According to SG4, Ca3SeC3 (P-6m2) (under uniaxial strain of -2.25% in the [0001] direction, other dimensions fixed) has an E_strain of 4.028 meV per atom and a uniaxial stress σ (positive in tension) of -2.995 GPa. According to rVV10, Sn2PbGeSe2Te2 (Pm) (-1.6% (001) biaxial strain) has an E_strain of 3.735 meV per atom and an average of the two in-plane principal stresses (tension taken as positive) of -1.256 GPa. According to PET-OMat-S (machine-learned potential), RbYS2 (P6_3/mmc) (+2.25% (10-10) biaxial strain) has an E_strain of 7.128 meV per atom and an average of the two in-plane principal stresses (tension taken as positive) of 1.784 GPa. At the PBEsol+D3(BJ) level, Ga2CS (I-42d) (-2.4% (100) biaxial strain) shows an E_strain of 10.78 meV per atom and an average of the two in-plane principal stresses (tension taken as positive) of -4.779 GPa.